crystal  space group  system  theory  result
NiPdGe2  Pmn2_1, No. 31  under uniaxial strain of +1% in the [100] direction, other dimensions fixed  PET-MAD-S 1.6 (machine-learned potential)  strain energy 0.704 meV/atom; longitudinal stress in uniaxial tension (+) or compression (−) 1.511 GPa
Ga2BAs3  P3m1  +3.6% biaxial strain in the (10-10) plane  PBE+D3  strain energy 26.76 meV/atom; average in-plane normal stress (+ tensile, − compressive) 5.501 GPa
Pt3CoGe2Si2  Pm, No. 6  -  DFT-PBE  average volume per atom 15.1 Å^3/atom
Si3CO8  C2  -  HSE03  calculated minimum vertical band gap 7.578 eV
Cd5HgS2Se4  P3m1  -  HSE06@PBE  calculated band gap 1.04 eV
NiCo2Si6  P-3m1, No. 164  under 4 GPa pressure  DFT-PBEsol  a-axis lattice constant 3.732 Å; unit-cell edge length c 9.200 Å; density 5.162 g cm⁻³; ⟨dNN⟩ 2.270 Å; shortest Co nearest-neighbour distance 2.251 Å; maximum distance from Co to its first-shell neighbors 2.297 Å
Pb2Ga2ZrSr  Amm2, No. 38  -  DFT-PBE  E_form -0.24 eV atom⁻¹
phenacite-type Ge3N4  -  initial space group P63/m  HSE06@PBE  calculated band gap 3.60 eV